DFT results

With PBEsol on HSE06 geometries, we obtain for a Hf substitutional on Si adjacent to Na in an interstitial position in low quartz (SiO2) (charge 0, spin 1/2, about C1 symmetry) (remark: this charge is never the stable one) an integrated spin density summed over all Hf sites of 0.47 electrons, an integrated spin density summed over all Na sites of 0.01 electrons, an integrated spin density summed over all O sites of 0.46 electrons and an integrated spin density summed over all Si sites of 0.06 electrons.
With r2SCAN+rVV10 on r2SCAN geometries, we obtain for the recoil ejection of H from the surface of initially bare amorphous HfO2, then modified (added HF: 10.0 per nm²) (kick along the outward normal to the H atom, which has 1 H-F bond to the surface and lies 2.12 Å below the highest atom, 1.19 nm² cell at 0 K) (remark: not checked against measurements; a learned potential made the glass) an unrelaxed removal energy of neutral H (all atoms fixed) of 6.04 eV.
With harmonic transition-state theory on RPBE//rev-vdW-DF2, we obtain for the reaction CH3CH2I* → CH2CH2I* + H* on Ir(111) precovered with 2.9 PF3 per nm² (1.03 nm² cell) a log10 of the forward rate constant in s⁻¹ at 200 °C of -4.8, a log10 of the forward rate constant in s⁻¹ at 300 °C of -1.9, a log10 of the forward rate constant in s⁻¹ at 400 °C of 0.2 and a 300 °C reverse rate constant per site at unit coverages, log10(k/s⁻¹) of 4.6.
With DFT-HSE06, we obtain for Se on a lattice site adjacent to Zn on a lattice site in Si (charge +1, spin 1/2, about Cs symmetry, nucleus: Si with 3 Si at 2.32 to 2.35 Å and 1 Zn at 2.40 Å, with the most spin, mean of 2 alike) (remark: probably depends on the cell's size) an atomic spin population (Voronoi partitioning) of 0.153 electrons, a l = 0 projected spin population in the atom's PAW sphere of 0.007 electrons, a p-orbital spin population in the atom's PAW sphere of 0.065 electrons and a d-orbital spin population in the atom's PAW sphere of 0.002 electrons.
Calculations on the reaction Rh(Me-amd)(CO)2* → Rh(CO)2* + Me-amd* on Rh(111) precovered with 23.5 B per nm² (1.57 nm² cell, Me-amd: N,N'-dimethylacetamidinate) with rev-vdW-DF2 (remark: the layer has a lower arrangement that the search missed; the surface itself rearranges; the search may have missed a lower arrangement of the layer; DFT didn't follow the whole path) yield a r(Rh···N) of the scissile bond in the transition structure of 2.22 Å, a TS imaginary mode frequency with a frozen slab (absolute value) of 17 cm^-1, a net atomic Bader charges summed over the adsorbate in the transition state of -2.23 e and a ZPE difference between transition state and initial state of -0.01 eV.
With DFT-HSE06, we obtain for interstitial W in alpha-Al2O3 in R-3c (net spin 0 μB at charge +6 and 1 μB at charge +5, in a metastable form at charge +5) (remark: the same atoms are lower as another defect; one charge is never the lowest (negative U); an unsure charge correction) an offset ΔQ of the potential energy curve minima for charge states +6 and +5 of 1.09 amu^½ Å and a largest single-atom relaxation between charge states +6 and +5 of 0.07 Å.
Calculations on a single N adatom on clean GaAs(110) with r2SCAN+rVV10 (remark: not checked against measurements; one such structure, met by chance) yield an adsorption energy of the atom from vacuum, after it has incorporated into or reconstructed the surface of -3.244 eV.
With HSE06 on r2SCAN geometries, we obtain for a Ga atom (bonded to 4 O; 3.63 Å from the defect) at an O vacancy holding one H (charge +1; as H on metal; the missing O was bonded to 3 Ga; nearest metals Ga at 1.5 Å, Ga at 1.9 Å, Ga at 3.4 Å, Ga at 3.6 Å and Ga at 3.6 Å) in amorphous ternary oxide containing indium and gallium in a mole ratio of 1 to 5 (remark: such values missed their lab check; a learned potential made the glass; includes a lasting rearrangement of the glass) a C_Q(⁷¹Ga) of 31.0 MHz.
With RPBE//rev-vdW-DF2, we obtain for RuOF4* → RuOF3* + F* on Ru(0001) precovered with 11.8 H/nm² (1.02 nm² cell) (remark: the top lies below the separated reactants or products) an activation energy from the adsorbed reactant of -0.03 eV, a transition-state energy referenced to the vapour-phase reactant of -1.30 eV and a transition-state energy relative to that on the clean surface, both referenced to the gas phase of 1.54 eV.
Calculations on the etch step PF3(g) → F (on 2 Mg) + PF2 (on 2 Mg and 1 O), with the surface's Mg-O parted (PF3 breaking its P-F bond) on bare MgO(100) (1.41 nm² cell) with r2SCAN+rVV10 yield an E_HOMO (slab, before reaction, vs. vacuum) of -5.47 eV and a position of the slab's lowest empty level prior to reaction, with the vacuum level set to zero of -1.40 eV.
Calculations on an ordered monolayer of the amine C10H6F17N (R-NH2 → RNH2*, R = 1H,1H,2H,2H-perfluorodecyl) on bare monoclinic ZrO2(001) (1.86 molecules per nm², 1 per cell) with BEEF-vdW on rev-vdW-DF2 geometries (remark: not checked against measurements; the surface may rebuild to a lower form) yield an average reaction energy per adsorbate (uncoated surface and gas as reference, negative = favourable) of -1.81 eV.
With DFT-r2SCAN, we obtain for a Ga atom (bonded to 4 O; 2.54 Å from the defect) at interstitial H (charge -1; as a hydroxyl; nearest metals Ga at 2.5 Å, Zn at 2.6 Å, Zn at 2.6 Å, Zn at 2.9 Å and Ga at 2.9 Å) in amorphous In-Ga-Zn-O (In:Ga:Zn = 1:1:4) (remark: not checked against measurements; a learned potential made the glass; it may ionize in a larger cell; metals trap two of the electrons, and in HSE06 such forms are almost never as stable as charge +1; without the cell's charged background, about 0.2 eV higher per unit of positive charge; with the core hole its sign may differ) a Ga 1s binding energy shift in the initial-state approximation, relative to the Ga mean in the pristine film of -0.19 eV and an initial-state contribution to the Ga 1s binding energy shift, referenced to the same atom with no defect present of 0.16 eV.
Calculations on a N substitutional on O adjacent to a Ti substitutional on In in bixbyite In2O3 (charge +3, spin 1/2, on the In site with 6 O at a mean 2.19 Å, about C1 symmetry) with DFT-HSE06 yield an integrated spin density summed over all In sites of 0.03 electrons, an integrated spin density summed over all N sites of 0.65 electrons, an integrated spin density summed over all O sites of 0.35 electrons and an integrated spin density summed over all Ti sites of -0.02 electrons.
With LAK on r2SCAN geometries, we obtain for an O atom (of a hydroxyl; neighbours Zn at 2.01 Å (which has 4 O), Zn at 2.04 Å (4 O), Zn at 2.24 Å (5 O); H at 0.987 Å; 0.99 Å from the defect) at interstitial H (charge -1; as a hydroxyl; nearest metals Zn at 2.3 Å, Zn at 2.3 Å, Ga at 2.4 Å, Zn at 2.4 Å and Zn at 2.6 Å) in amorphous Ga-Zn oxide (Ga:Zn = 1:5) (remark: such values missed their lab check; a learned potential made the glass; it may ionize in a larger cell; metals trap two of the electrons, and in HSE06 such forms are almost never as stable as charge +1) a C_Q(¹⁷O) of -4.83 MHz and a η (EFG) of 0.75.
With DFT-r2SCAN, we obtain for an O atom (bonded to 3 Ga; 2.91 Å from the defect) at an O vacancy holding one H (charge +1; as H on metal; the missing O was bonded to 3 Ga; nearest metals Ga at 1.7 Å, Ga at 1.9 Å, Ga at 2.8 Å, Ga at 2.9 Å and Ga at 3.2 Å) in am-Ga2O3 (remark: not checked against measurements; a learned potential made the glass; without the cell's charged background, about 0.2 eV higher per unit of positive charge; with the core hole its sign may differ) an O 1s binding energy shift in the initial-state approximation, relative to the O mean in the pristine film of -0.59 eV and an initial-state contribution to the O 1s binding energy shift, referenced to the same atom with no defect present of 0.01 eV.
Calculations on the band of the rock of NH2 bonded to Al (6 modes per cell) at the reacting site before the step N-H* + MoO2Cl2 → N-MoO2Cl* + HCl on (NH2 + H)/AlN(10-10) at full coverage (one NH2 atop each surface Al, one H atop each surface N) (0.9 nm² cell) with DFT-PBEsol (remark: not checked against measurements) yield an infrared intensity per cell for polarization perpendicular to the surface of 92 km/mol.